{"compound": "a-InGaZnO4 obtained at a quenching rate of 270 K ps⁻¹", "system": "In atom (bonded to 4 O; 2.84 Å from the defect) at an O vacancy holding two H (charge +2; as one H on metal and a hydroxyl; the missing O was bonded to 2 Ga and 1 Zn; nearest metals Ga at 1.8 Å, Zn at 1.9 Å, Ga at 2.4 Å, In at 2.8 Å and Zn at 3.6 Å)", "method": "LAK on r2SCAN geometries", "remark": "such values missed their lab check, which had only other elements; a learned potential made the glass; includes a lasting rearrangement of the glass", "¹¹⁵In quadrupole coupling C_Q (eQV_zz/h) [MHz]": 196}